Simulation summary

- Cs₂CdSeSO₆ (R-3m), R-3m atomic arrangement with 0% mixed pairs: MACE-MPA-0+D3(BJ) (machine-learned potential) energy relative to the R3m order -0.397 meV/atom